Within rev-vdW-DF2, subsurface interstitial O under the Si/Ti-terminated TiSi(210) surface (axes b < c < a, the most weakly bound atom of an adsorbed layer of 5.1 O atoms/nm² (5 per cell), with the others left on the surface, most stable site up to 2.15 Å deep) (remark: this method missed its lab check on pure metals) is found to have an energy relative to O on the surface of 1.17 eV.